Calculations on a C atom (in C5H5; bonded to H and 2 C, and to Si of the surface) of the adsorbed product of the step Si-H* + CoCp2 → Si-C5H5* + CoH(C5H5) on Si(100)-(2×1), with one H on each dimer atom (coverage 0.85 per nm²) with PBEsol ΔSCF on r2SCAN+rVV10 geometries (remark: the product may have lower forms) yield a core-level C 1s binding energy (from the vacuum level of the adsorbate-free surface, calibrated to one measured line) of 289.13 eV.
With r2SCAN with HSE06 band edges, we obtain for a platinum interstitial defect in GaAl7N8 (Cm) (ordered alloy, at the chemical-potential limit that minimizes the defect formation energy, μ_Pt = -1.36 eV referenced to the element) (remark: a lower state may be missing; not converged with the cell's size; not checked against measurements) a formation energy with Fermi level at valence band top (charge 0) of 9.09 eV and a formation energy with Fermi level in mid gap of 9.09 eV.